Crystal; Space group; Case; Method; Remark; Result; experiment
double perovskite Sr2ScSbO6(010) surface; P21/c, #14; t_film = 8.5 Å; HSE06; -; "mean nearest-neighbour distance 2.039 Å; height difference between the highest and lowest nuclei in the film 7.686 Å; separation of the closest pair of atoms 1.866 Å"; -
Ti2Ru3Ni2Al3(110) surface; P4mm, #99; t_film = 8.5 Å; r2SCAN+rVV10; -; workfunction 4.75 eV; -
Co5Cu; P-6m2; (11-20) surface, 6.2 Å film; MEAM (force field); -; specific surface energy 2.03 J/m²; -
MnSeTe; P3m1, #156; freestanding sheet, 2L; SCAN+rVV10; doubtful; workfunction 4.80 eV; -
SrZn11; I41/amd, #141; -; PBEsol; -; E_f -0.18 eV/atom; -
ZrTa3Al2C2; P3m1; (11-20) surface, 6.2 Å film; HISS; -; density of electronic states g(E) within roughly 0.2 eV on either side of the Fermi level 0.415 states/eV per atom; -
Pd6Ga8Al; R-3; neutral Ga interstitial, 30-atom cell, from the pure elements; LDA; doubtful: it includes the strain energy of another functional's geometry; energy of formation 0.71 eV; -
MnNi2(001) surface; I41/amd, #141; t_film = 10.8 Å; LDA; -; net spin moment 1.41 μ_B/atom; -
Nb4ZnSi; P4/mcc; neutral Nb vacancy, 24-atom cell; PBEsol; -; density of electronic states g(E) within roughly 0.4 eV on either side of the Fermi level 0.754 states/eV per atom; -
Sc3NiGa3Si2; P31m; neutral Ga vacancy, 27-atom cell, from the pure elements; PBEsol; -; energy of formation 1.55 eV; -
CsScCdBr6(11-20) surface; P312, #149; t_film = 7.0 Å; r2SCAN; doubtful: it includes the strain energy of another functional's geometry; specific surface energy 0.13 J/m²; -
hexagonal YH3O3(0001) surface; -; t_film = 7.0 Å; PBEsol; -; specific surface energy 0.64 J/m²; -
HfTaNb(11-20) surface; P3m1, #156; t_film = 4.7 Å; r2SCAN; -; workfunction 4.39 eV; -
Cu3Ge(311) surface; Pm-3m, #221; t_film = 5.5 Å; GAM; -; workfunction 4.24 eV; Cu3Ge (Pmmn): work function 4.47 eV (epitaxial film on sapphire, average value, Kelvin probe force microscopy)
Ba2Ag2SeTeF2; P4mm, #99; neutral missing selenium atom, simulation box of 32 atoms; r2SCANh; -; "theoretical largest gap near E_F 1.989 eV; theoretical energy gap between occupied and unoccupied states 1.989 eV"; -
Ga4AlN2As3; Cm, #8; -; r2SCAN; -; density of electronic states g(E) within roughly 0.4 eV on either side of the Fermi level 0.087 states/eV per atom; -
MgAg2TiSe4; I-4; neutral Ti-on-Mg antisite, 32-atom cell, from the pure elements; HSE06; doubtful: it includes the strain energy of another functional's geometry; energy of formation 0.74 eV; -
CoPtNi2; P4mm; (110) surface, 7.4 Å film; PBEsol; -; net spin moment 0.87 μ_B/atom; -
LiNi2IO6; R3, #146; neutral missing nickel atom (site 1 of 2), simulation box of 40 atoms; r2SCANh; -; "theoretical largest gap near E_F 2.067 eV; theoretical energy gap between occupied and unoccupied states 0.000 eV; net spin magnetic moment per cell 0.000 Bohr magnetons; largest on-site spin moment 1.738 Bohr magnetons"; -
ordered Ga0.4Al0.6P0.2As0.8; Imm2, #44; -; r2SCAN; -; reciprocal of the direction-averaged inverse hole effective mass 0.233 m_e; -
BaLu2NiO5; Immm, #71; -; r2SCAN; -; E_f -3.06 eV/atom; -
Mn2Bi3(0001) surface; R-3c, #167; t_film = 8.7 Å; r2SCAN; -; workfunction 4.00 eV; -
Ge4C; P-1; As substituting for Ge (site 4 of 4), 1 in 24; PET-OMat-S (machine-learned potential); -; substitutional energy -0.03 eV; -
HfZr2SnSe8; P-3m1, #164; vanadium substitutional on hafnium, 1-in-4 replacement; HSE06+D3(BJ); doubtful; "theoretical largest gap near E_F 0.376 eV; theoretical energy gap between occupied and unoccupied states 0.376 eV; net spin magnetic moment per cell 1 Bohr magnetons"; -